At the HSE06 level, Co7Ir in Fm-3m (lattice parameters set to IrRh7 values) shows a density of states within about 0.2 eV of the Fermi level of 0.281 states/eV per atom, a spin polarisation near the Fermi level of -32.97 % and a largest spin moment on one atom of 2.215 μB.

At the HSEsol level, AgCuIn2Ni2 in P3m1 shows a density of states within about 0.2 eV of the Fermi level of 0.327 states/eV per atom.